Calculated properties

Formula, Symmetry, Case, Functional, Remark, Result
monoclinic As2Se3, "P21/c, monoclinic", "interstitial Ru (Ru_i), with the pure elements as reservoirs", r²SCAN+rVV10 with HSE06 band edges, a lower state may be missing; not checked against measurements, ΔH_f (E_F = E_VBM + E_g/2) 1.14 eV; preferred defect charge q with the electron chemical potential at mid-gap 0.00 e
amorphous Si3N4 network, -, "one Ne atom, at one cell's lowest site, centred 2.43 Å from the nearest atom of the undisturbed glass, closest contact Ne to N 2.50 Å", PBE0-D3(BJ) on r²SCAN+rVV10 geometries, not checked against measurements; a learned potential made the glass, energy of solution from the gas phase (negative if energetically favourable) 0.38 eV
reaction SiI3CH3* → SiI2CH3* + I* on Si-terminated ZrSi2(021) (axes c < a < b), -, -, rev-vdW-DF2, -, "d(Si–I) at the transition state for the bond being cleaved 2.67 Å; absolute value of the transition-state imaginary frequency, frozen slab 31 1/cm; Bader charge on the adsorbate in the transition state (net) -0.20 e; zero-point energy correction to the forward activation energy -0.02 eV"
disordered RuO2 on Ru(0001) with an OH density of 3.8 nm⁻² (ruthenium native-oxide model), -, "tricarbonyl(trimethylenemethane)ruthenium adsorbed on a full inhibitor layer of acetic acid (bound by AcOH + OH* → C2H3O2* + H2O; 3.8 per nm²), less one molecule per cell,, 1.57 nm² cell", transition-state theory on r²SCAN+rVV10, not checked against measurements; one patch of a glass that a learned potential made; the reference layer relaxed to a lower form; with estimated vibrations, "molecular desorption activation energy from the local Arrhenius slope at 250 °C 0.71 eV; log10(A_des / s⁻¹) for molecular desorption at 250 °C 17.6; 150 °C rate constant for desorption as the intact molecule, as log10(k/s⁻¹) 9.1; 250 °C rate constant for desorption as the intact molecule, as log10(k/s⁻¹) 10.7; 350 °C rate constant for desorption as the intact molecule, as log10(k/s⁻¹) 11.8"
OH-terminated amorphous SiO2 (4.1 OH nm⁻²), -, "reaction O-H* + Ru(EtCp)2 → O-Ru(EtCp)* + EtCpH (Ru(EtCp)2 = bis(ethylcyclopentadienyl)ruthenium) at a full inhibitor layer of benzotriazole (bound by benzotriazole + OH* → C6H4N3* + H2O; 2.1 per nm²), 1.45 nm² cell", optB88-vdW//r²SCAN+rVV10, not checked against measurements; one patch of a glass that a learned potential made; the separated products may be too high; the slab has a lower form, ΔE_rxn (separated reactants → separated products) 1.38 eV
gaseous Mo(NMe2)4, -, name: tetrakis(dimethylamido)molybdenum, r²SCAN-D4//ωB97X-D3(BJ), not checked against measurements, ionization energy without geometry relaxation 4.87 eV; IE_ad 4.89 eV
SiO2 on the polar faces of 4H-SiC (model 2), -, added F atom (bonded to 1 Si at 1.59 Å; 0.7 Å into the amorphous SiO2 from the interface at the Si face (0001) of 4H-SiC) at a Si dangling bond (backed by three C) with added F (charge 0; 0.1 Å into the 4H-SiC from the interface at the Si face (0001) of 4H-SiC) in a stack, PBEsol ΔSCF on HSE06 geometries, atoms' shifts narrowly missed their lab check; one small model of the interface, BE(F 1s) from the valence-band edge E_V of 4H-SiC after calibration against a single measured line 684.71 eV
hexagonal NbB2, -, "(0001) top surface, current in that plane and perpendicular to [11-20], single crystal with fully diffuse surfaces", r²SCAN + a Boltzmann size-effect model, not checked against measurements; its bulk resistivity comes from a calculation that missed its lab check, electrical resistivity as a 5 nm thin film at 295 K 15.8 micro-ohm cm; electrical resistivity as a 10 nm thin film at 295 K 12.9 micro-ohm cm; electrical resistivity as a 20 nm thin film at 295 K 11.3 micro-ohm cm
Cl-terminated Si0.5Ge0.5(100)-(2×1) (one Cl per dimer atom) after adsorption of 19.6 O atoms/nm², -, "reaction H2O(g) → O(surface) + H2(g), 1.23 nm² cell", RPBE//r²SCAN+rVV10, "r2SCAN+rVV10 missed its lab check on metals; a rebuilt layer, which a real surface needn't reach; one random arrangement of the alloy", mean differential reaction energy over the range from zero to this coverage -0.95 eV
bare Mo(110), -, "reaction MoOCl4 → MoOCl3* + Cl* at a full inhibitor layer of aniline (bound by aniline → C6H6N* + ½ H2; 2.6 per nm²), less one molecule per cell,, 1.54 nm² cell, gas at 10 Pa", transition-state theory on rev-vdW-DF2//r²SCAN+rVV10, not checked against measurements; with estimated vibrations, "common logarithm of the forward reaction rate coefficient (per second, from the adsorbed state) at 400 °C 11.1"
the intermediate in the aqueous cleavage of the Si-C bond of Si(OH)2F-CH2SiH3 (a cluster model of SiC or SiCO) by acid hydrolysis with H3O⁺, -, "3 further explicit waters, etchant at 1 mol/L, direct path with no adduct; at this point: with the bond whole", B3LYP-D4/C-PCM, -, distance between the central Si and the leaving C 1.965 Å
Ba-substituted polar orthorhombic ZrO2 with Ba on 3.12% of cation sites and 1.56% of the O sites vacant to compensate it, -, "(111) film at +2% biaxial strain, one quasi-random Zr31BaO63 cell, uniform polarization reversal with oxygen crossing the cation planes, through Pbcm", r²SCAN+rVV10, this method missed its lab check; real films switch at far lower fields, "intrinsic coercive field from the maximum slope of the switching path, forward 14.9 MV/cm; intrinsic coercive field from max. dE/dP along the path, backward switching 13.8 MV/cm"
Y/Nb co-doped tetragonal HfO2 (P42/nmc) with 12.5% Y and 12.5% Nb on the cation sites, -, "stress-free, one quasi-random Hf24Y4Nb4O64 cell", HSE06, "not checked against measurements; the tetragonal cell is distorted, and is tetragonal only on average", shortest lattice parameter of the pseudocubic cell 5.093 Å; length of the middle pseudocubic axis 5.109 Å; long-axis lattice parameter of the pseudocubic cell 5.184 Å
"MoO2Cl2/NiSi(010), clean surface, Pnma setting (b shortest)", -, "coverage 0.89 per nm², intact", r²SCAN+rVV10, "not checked against measurements; the thin slab distorts; the surface is metastable, as it has a lower form", "adsorption energy, defined as E(adsorbate/surface) − E(surface) − E(free adsorbate) -3.96 eV"
Mn solute in the Σ19 (331)/[1-10] symmetrical tilt grain boundary of fcc Cu, -, one solute atom per 1.11 nm², r²SCAN, only its sign was checked against measurements, "ΔW_sep per solute atom (Rice-Wang), solute at the most stable site of either fracture surface, negative for embrittlement 0.05 eV; change in work of separation per area, solute in the most favourable surface site on either side of the fracture 0.01 J/m²"
the reaction Al(CH3CH(CH2)CH3)(Cp)* → Al(CH3CH(CH2)CH3)* + (Cp)* on Al/Co-terminated CoAl(110), -, -, harmonic transition-state theory on RPBE//rev-vdW-DF2, -, "log10(k_rev/s⁻¹) at 300 °C, per site at unit coverages 9.5"